Simulation summary

crystal	space group	system	method	remark	result
Ba2SnTiO6	Amm2, no. 38	+1.5% [010] uniaxial strain	rigid-ion Morse (force field)	doubtful	ΔE vs. the undeformed cell 2.187 meV/atom; uniaxial normal stress (compression negative) 3.424 GPa
actinium nitride	P6_3mc, no. 186	+1.5% (0001) biaxial strain	TPSS	-	ΔE vs. the undeformed cell 2.262 meV/atom; ⟨σ_∥⟩ (tension positive) 0.968 GPa
ScGe2SbTe5	P3m1, no. 156	under biaxial strain of +2% in the (0001) plane, other dimensions fixed	rev-vdW-DF2	-	ΔE vs. the undeformed cell 7.230 meV/atom; ⟨σ_∥⟩ (tension positive) 1.875 GPa
SiO2	P6222	-1% biaxial strain in the (10-10) plane	rigid-ion Morse (force field)	-	ΔE vs. the undeformed cell 1.865 meV/atom; ⟨σ_∥⟩ (tension positive) -2.169 GPa
Sn3Bi2	Pn-3m, no. 224	+1.5% [111] uniaxial strain	MACE-MPA-0 (machine-learned potential)	-	ΔE vs. the undeformed cell -0.057 meV/atom; uniaxial normal stress (compression negative) -0.036 GPa
GaAlO3	R3c, no. 161	uniaxial ε_[0001] = -3%, ε_⊥ = 0	SevenNet-l3i5 (machine-learned potential)	-	ΔE vs. the undeformed cell 10.05 meV/atom; uniaxial normal stress (compression negative) -11.57 GPa
GeSi2N4	Pm	+3% uniaxial strain along [010]	GFN1-xTB (tight binding)	-	ΔE vs. the undeformed cell 9.494 meV/atom; uniaxial normal stress (compression negative) 8.511 GPa
strontium magnesium niobate	P-3m1, no. 164	+0.5% [11-20] uniaxial strain	SevenNet-l3i5 (machine-learned potential)	-	ΔE vs. the undeformed cell 0.183 meV/atom; uniaxial normal stress (compression negative) 0.882 GPa
GeScInSe4	I-4m2, no. 119	under biaxial strain of +3% in the (001) plane, other dimensions fixed	revPBE	-	ΔE vs. the undeformed cell 18.12 meV/atom; ⟨σ_∥⟩ (tension positive) 3.010 GPa
beta-gallium(II) sulfide	P6_3/mmc, no. 194	-0.75% (0001) biaxial strain	PBE+D3(BJ)	-	ΔE vs. the undeformed cell 1.215 meV/atom; ⟨σ_∥⟩ (tension positive) -1.034 GPa
Pb3SiGe4	P3m1, no. 156	+1.5% [1-100] uniaxial strain	MACE-MPA-0 (machine-learned potential)	-	ΔE vs. the undeformed cell 0.981 meV/atom; uniaxial normal stress (compression negative) 0.707 GPa
CaZn2	P6/mmm, no. 191	under biaxial strain of +2% in the (0001) plane, other dimensions fixed	DFT (PBE)	doubtful	ΔE vs. the undeformed cell 4.852 meV/atom